[r²SCAN+rVV10] Bi₂Cr₅O₁₈ in P1: V/N = 14.9 Å³ per atom
[r²SCAN+rVV10] NiCrTe₄ in C2/m: V/N = 24.8 Å³ per atom